| Crystal | Space group | Theory | Incompressibility [GPa] |
|---|---|---|---|
| Cu$_{7}$SnS$_{8}$ | F$\bar{4}$3m | DFT (r2SCAN) | 86 |